CaCoH₆Li (F4̄3m), (110) surface, d_slab = 7.1 Å; vdW-DF-C09; surface energy σ: 0.86 J m⁻²
Ba₃Ge₄Pd₂ (C2/m), (110) surface, d_slab = 7.9 Å; MACE-MPA-0 (machine-learned potential); surface energy σ: 0.62 J m⁻²
low cristobalite (O₂Si), (001) surface, d_slab = 8.8 Å; PBEsol; surface energy σ: 2.06 J m⁻² [lab value: O2Si (amorphous): mean surface energy 0.259 J/m² (296 K, surface enthalpy, dried precipitated silica gel, heat of solution calorimetry)]
Mg₃Rh₄V (P4/mmm), (110) surface, d_slab = 10.8 Å; LDA (remark: doubtful: it includes the strain energy of another functional's geometry); surface energy σ: 2.10 J m⁻²
GeTi₂ (I4/mcm), (101) surface, d_slab = 3.9 Å; r2SCAN; surface energy σ: 1.91 J m⁻²
ordered Ba₂Si₀.₅Ge₀.₅ (R3̄m), (112̄0) surface, d_slab = 5.5 Å; SevenNet-l3i5 (machine-learned potential); surface energy σ: 0.15 J m⁻²
Ag₂Pt₃ (I4/mmm), (101) surface, d_slab = 8.3 Å; PBEsol; surface energy σ: 1.71 J m⁻²
C₂CaRhRu (I4̄m2), (100) surface, d_slab = 3.7 Å; HSE06 (remark: doubtful: it includes the strain energy of another functional's geometry); surface energy σ: 1.22 J m⁻²
CoNi₂Pd (P4/mmm), (110) surface, d_slab = 5.4 Å; vdW-DF2 (remark: doubtful: it includes the strain energy of another functional's geometry); surface energy σ: 1.41 J m⁻²
Sc5TiIn6 (Immm), (001) surface, 13.3 Å film; HISS (remark: doubtful: it includes the strain energy of another functional's geometry); surface energy σ: 1.10 J m⁻²
IrNiCu2 (P4mm), (110) surface, 3.7 Å film; r2SCAN+rVV10; surface energy σ: 2.57 J m⁻²
CuH₆IrK₂ (P3̄m1), (112̄0) surface, d_slab = 11.3 Å; r2SCAN; surface energy σ: 0.36 J m⁻²
Au₂MgYZn₂ (P3̄m1), (112̄0) surface, d_slab = 6.7 Å; r2SCAN; surface energy σ: 1.25 J m⁻²
Mo₄NbW₅ (P4/mmm), (101) surface, d_slab = 12.4 Å; HSE06 (remark: doubtful: it includes the strain energy of another functional's geometry); surface energy σ: 3.99 J m⁻²
CNNb₂ (P6̄m2), (112̄0) surface, d_slab = 6.0 Å; r2SCAN; surface energy σ: 2.99 J m⁻²
CuF₆MgNa (P312), (112̄0) surface, d_slab = 5.1 Å; SevenNet-l3i5 (machine-learned potential); surface energy σ: 0.48 J m⁻²
OSZn₂ (I4̄2d), (110) surface, d_slab = 7.0 Å; SevenNet-0 (machine-learned potential); surface energy σ: 0.51 J m⁻²
MgZn3SeTe3 (Cm), (010) surface, 6.4 Å film; LDA (remark: doubtful: it includes the strain energy of another functional's geometry); surface energy σ: 0.44 J m⁻²
Cl₆CsLiTe (P312), (112̄0) surface, d_slab = 6.6 Å; r2SCAN+D3(BJ)-ATM+SOC (remark: doubtful: it includes the strain energy of another functional's geometry); surface energy σ: 0.24 J m⁻²
PtRh₂ (I4/mmm), (100) surface, d_slab = 9.5 Å; HSE12 (remark: doubtful: it includes the strain energy of another functional's geometry); surface energy σ: 2.45 J m⁻²
Ti2PBi (P63/mmc), (11-20) surface, 3.6 Å film; PET-MAD-S 1.6 (machine-learned potential); surface energy σ: 1.11 J m⁻²
Al₂MoRu₃ (P4/mmm), (110) surface, d_slab = 4.2 Å; HSE06 (remark: doubtful: it includes the strain energy of another functional's geometry); surface energy σ: 2.66 J m⁻²
Al₅PdY₃ (P6̄2m), (101̄0) surface, d_slab = 6.0 Å; r2SCAN+SOC; surface energy σ: 1.53 J m⁻²
KNa2P (Pmmn), (010) surface, 16.0 Å film; vdW-DF3-opt2 (remark: doubtful: it includes the strain energy of another functional's geometry); surface energy σ: 0.36 J m⁻²